Simulation summary

Crystal, Case, Theory, Remark, Shortest bond from adsorbate O to surface H [angstrom], Closest H···O hydrogen-bonding contact from adsorbate O-H to the acceptor O [angstrom], Largest change in oxygen-hydrogen bond length on adsorption [angstrom]
"H2O adsorbed on AlN(0001), with OH on three in four of the top Al atoms and H2O on the rest", 1.00 intact molecules per nm², r²SCAN+rVV10, "the slab has an unscreened polarization field; the surface is metastable, as it has a lower form", 1.11, 1.32, 0.063